Simulation summary

B substituting for one Cu atom at a depth of 3.6 Å in Cu(100); RPBE on rescaled rev-vdW-DF2 geometries (remark: the same calculation in rev-vdW-DF2 missed its lab check on pure metals); substitution energy E_sub with BH3 gas minus 3/2 H2 as the B reservoir and solid Cu as the Cu reservoir: 1.05 eV; segregation energy relative to the equivalent site 5.4 Å below the surface (negative if this site is favored): -0.01 eV
cubic ruthenium aluminide (Pm-3m, no. 221), unsupported 2.95-nm-thick nanosheet with (110) faces, made, [1-10] transport, 14 ML slab, 300 K; RPBE on rescaled r2SCAN geometries (remark: not checked against measurements; functionals differ widely on its moments); G_ball/W (ΔEF = -0.2 eV): 39.4 G₀/nm; G_ball/W (ΔEF = -0.1 eV): 37.7 G₀/nm; G_ball/W (ΔEF = +0.1 eV): 31.9 G₀/nm; G_ball/W (ΔEF = +0.2 eV): 27.7 G₀/nm
Si0.5Ge0.5(100)-(2×1), with one H on each dimer atom, etch step (*Si)2(*SiH)GeH + H2O2(g) → (*Si)2GeH(OH) + *SiH(OH) (H2O2 breaking the Ge-Si dimer bond), initial bond lengths at one Ge site: Ge–H 1.54 Å, Ge–Si 2.40, 2.41, 2.44 Å, cell area 1.22 nm²; ωB97M-V//r2SCAN+rVV10 (remark: not checked against measurements; one random arrangement of the alloy); reaction energy from the separated reactants to the product: -4.69 eV
baddeleyite (zirconia), H in an interstitial position (H_i), charge +1, atom: Zr with 7 O at 2.04 to 2.25 Å, 2.7 Å from the defect; HSE06 ΔSCF on r2SCAN geometries (remark: such values missed their lab check, which had only other elements); Zr 3d core-level shift (CLS) referenced to the ideal bulk crystal: 0.38 eV
corundum (alumina), Gd-on-Al substitution (Gd_Al), neutral defects, 1 × 10²⁰ cm⁻³, directionally averaged; PBEsol (partly with r2SCAN force constants) + T-matrix and Boltzmann transport (remark: the same calculation in r2SCAN missed its lab check; may not be converged in the phonon mesh); lattice thermal conductivity at 300 K with a boundary scattering length of 20 nm: 10.1 W m-1 K-1; lattice thermal conductivity at 300 K with a boundary scattering length of 100 nm: 14.8 W m-1 K-1; lattice thermal conductivity at 300 K with a boundary scattering length of 1000 nm: 19.9 W m-1 K-1
monoclinic polymorph of HfO2 (P21/c) with 12.5% overall cation-site Si occupancy built up by filling adjacent cation layers in turn parallel to the bc plane of the polar phase, Hf28Si4O64 supercell, cell shape and volume relaxed to zero stress; r2SCAN meta-GGA (remark: not checked against measurements); average high-frequency dielectric constant ε∞: 4.41
the reaction CH3CH(CH3)OH* → CH3CH(CH2)OH* + H* on Ni(111); r2SCAN+rVV10//rev-vdW-DF2 (remark: the same calculation in rev-vdW-DF2 missed its lab check); reaction barrier measured from the adsorbed reactant: 0.83 eV; transition-state energy referenced to the vapour-phase reactant: -0.08 eV
monoclinic IGZO (P2/m, no. 10), Si-on-Ga substitution complexed with a vacancy on the In sublattice (Si_Ga–V_In), cation-ordered supercell, global-minimum configuration found per charge state; HSEsol (remark: not checked against measurements); defect relaxation volume in charge state -2 at EF = E_VBM: -3.0 Å³; relaxation volume (charge state -2, electron reservoir at the CBM): -10.3 Å³; sensitivity of the defect formation energy to biaxial tensile strain in the (001) plane, charge state -2, electron chemical potential at the VBM: 93 meV/%; ∂E_form/∂ε for [100] uniaxial loading with free lateral relaxation, tensile strain positive, charge -2, Fermi energy at the VBM: 24 meV/%
isolated neutral Na–Sr atom pair, lowest state found, V(r)/(Z_1Z_2e²/4πε_0r); scalar-relativistic r2SCAN (remark: not checked against measurements); screening function at an interatomic distance of 1.1 Å: 0.0107; screening function at an interatomic distance of 1.2 Å: 0.00835; screening function at an interatomic distance of 1.3 Å: 0.00646; screening function at an interatomic distance of 1.4 Å: 0.00498; screening function at an interatomic distance of 1.5 Å: 0.00382; screening function at an interatomic distance of 1.6 Å: 0.00295
gas-phase reaction HfCl4 + HOSiH2OSiH2OH → Hf(OSiH2OSiH2OH)Cl3 + HCl, second reactant: a molecular model of a pair of neighbouring silanols; surface modeled: silica; transition-state theory with Eckart tunneling on CCSD(T)//ωB97X-D3(BJ) (remark: not checked against measurements; a proton relay through the neighboring OH wasn't searched, and can be far lower; another of the model's groups binds in the highest saddle, which may lie too low; overstated, as the saddle lies below the reactants; its basis overbinds saddles with such heavy atoms, so the barrier is probably too low); decadic logarithm of the reaction rate constant in cm³ per molecule per second at 100 °C in the high-pressure limit: -9.6; decadic logarithm of the reaction rate constant in cm³ per molecule per second at 200 °C in the high-pressure limit: -9.7; decadic logarithm of the reaction rate constant in cm³ per molecule per second at 300 °C in the high-pressure limit: -10.3; decadic logarithm of the reaction rate constant in cm³ per molecule per second at 400 °C in the high-pressure limit: -11.1
a free-standing (001) film of 6 cation layers cut from polar orthorhombic (Pca21) HfO2, polar axis c, 1×2 cell, with 2 × (OH⁻ added on the positive face and H⁺ added on the negative face), doped with 1 Be for Hf and 1 O vacancy per 52 Å² cell, dopants in the outermost cation layer at the polarization's positive face; LDA on r2SCAN+rVV10 geometries (remark: not checked against measurements; includes a lasting rearrangement of the host); solution energy (taking up wurtzite BeO and giving off monoclinic HfO2): 0.968 eV per Be
isolated neutral Br–Ba atom pair, lowest state found, impact parameter b = 0, vs. Ecm; scalar-relativistic MP2 (remark: not checked against measurements); minimum approach distance at an energy of 3000 eV: 0.4858 Å